Calculated properties

According to TASK, Cu₄MnSi₂S₇ (space group C2, No. 5) has a magnetization M of 0.36 μ_B/atom.

According to MS-B86bl, Co3Ni (space group I4/mmm) has a magnetization M of 1.50 μ_B/atom.

At the DFT-LDA level, UCuGa (space group P6̄2m, No. 189) shows a magnetization M of 0.79 μ_B/atom.

At the r2SCAN meta-GGA level, Ni₂Pd₈Ga (space group C2/m, No. 12) (ferromagnetic (110) sheets with alternating magnetization) shows a magnetization M of 0.00 μ_B/atom.

At the r2SCAN meta-GGA level, VAg₃ (space group I4/mmm, No. 139) (remark: not the ground state) shows a magnetization M of 0.82 μ_B/atom.

At the PBEsol+SOC level, Sr₂CoB₂O₆ (space group C2/m, No. 12) shows a magnetization M of 0.27 μ_B/atom.

According to SCAN, SbNiF₆ (space group R3̄, No. 148) (at 6 GPa) has a magnetization M of 0.14 μ_B/atom.

At the r2SCAN meta-GGA level, Mn₅Ge (space group R32, No. 155) (remark: not the ground state) shows a magnetization M of 2.99 μ_B/atom.

According to DFT (PBEsol), CoPt₂Cu₂ (space group P3̄m1, No. 164) (+2.4% [0001] uniaxial strain) has a magnetization M of 0.43 μ_B/atom.

At the r2SCAN meta-GGA level, Mn3AsCl2Br (space group Pm) (-1.5% biaxial strain in the (010) plane) shows a magnetization M of 2.11 μ_B/atom.

According to HSE06 hybrid DFT, Sc₃Ag₃MnSe₈ (space group R3̄m, No. 166) has a magnetization M of 0.20 μ_B/atom.

At the PBEsol+SOC level, Ni5Cu3 (space group Cmmm) shows a magnetization M of 0.22 μ_B/atom.

According to HSE06 hybrid DFT, Fe₅Ni₄Si₃ (space group Imm2, No. 44) has a magnetization M of 1.33 μ_B/atom.

At the DFT (PBEsol) level, VIn₃O₆ (space group R3, No. 146) (ferromagnetic (0001) sheets with alternating magnetization) shows a magnetization M of 0.00 μ_B/atom.

According to MGGAC, CdVF₆ (space group Fm3̄m, No. 225) (ferromagnetic) has a magnetization M of 0.12 μ_B/atom.

At the MS-B86bl level, CoPd₂Ni₆ (space group C2/m, No. 12) shows a magnetization M of 0.77 μ_B/atom.

According to r2SCAN meta-GGA, Ag₂FeSnS₄ (space group Fmm2, No. 42) (-2% (001) biaxial strain) has a magnetization M of 0.00 μ_B/atom.

According to HSE06 hybrid DFT, Rb₂RuI₆ (space group Fm3̄m, No. 225) has a magnetization M of 0.22 μ_B/atom.

At the HSE06 hybrid DFT level, VNbO₄ (space group Cmm2, No. 35) (magnetic configuration: parallel) shows a magnetization M of 0.33 μ_B/atom.

At the DFT (PBEsol) level, Ti₂CrN₃ (space group I4/mmm, No. 139) shows a magnetization M of 0.32 μ_B/atom.

According to WC, MnNbZn₆ (space group P4/mmm, No. 123) has a magnetization M of 0.27 μ_B/atom.

At the AM05 level, Mn₂Rh₃Sb (space group P3̄m1, No. 164) shows a magnetization M of 1.55 μ_B/atom.

At the HSE06 hybrid DFT level, Ni₂Cu₄Al (space group R3m, No. 160) (-1.6% (0001) biaxial strain) shows a magnetization M of 0.17 μ_B/atom.

At the DFT-LDA level, HfCoPdIn (space group P4/nmm, No. 129) (remark: doubtful) shows a magnetization M of 0.16 μ_B/atom.

At the DFT (PBEsol) level, BaRhSO6 (space group P312) shows a magnetization M of 0.11 μ_B/atom.

According to DFT (PBEsol), Fe₂ZnSi (space group P4/mmm, No. 123) (+4.5% [001] uniaxial strain) has a magnetization M of 0.35 μ_B/atom.

At the DFT (PBEsol) level, Os₂Fe₄GaSn (space group Amm2, No. 38) (+1.2% (010) biaxial strain) shows a magnetization M of 1.23 μ_B/atom.

At the SOGGA11 level, MnCoBi3 (space group Cmmm) (+3.6% shear strain between [001] and [010]) shows a magnetization M of 0.77 μ_B/atom.

According to DFT (PBEsol), Mn₄HgGaC₂ (space group P6̄m2, No. 187) has a magnetization M of 0.97 μ_B/atom.

At the HSE06 hybrid DFT level, Co6Ge5Al (space group Cmmm) shows a magnetization M of 0.47 μ_B/atom.

At the DFT (PBEsol) level, Cs₂KVBr₆ (space group Fm3̄m, No. 225) (ferromagnetic (111) sheets with alternating magnetization) shows a magnetization M of 0.00 μ_B/atom.

According to r2SCAN meta-GGA, TiTaFeCo (space group F-43m) (-3% biaxial strain in the (001) plane) has a magnetization M of 0.46 μ_B/atom.